Computed values

a-InGaZnO4 (cooling rate 270 K/ps), O atom (bonded to 3 In at 2.06 to 2.13 Å), defect-free, quenched sample 2
functional: HSE06 on r2SCAN geometries
remark: such values missed their lab check; a learned potential made the glass
quadrupole coupling C_Q of ¹⁷O: 3.77 MHz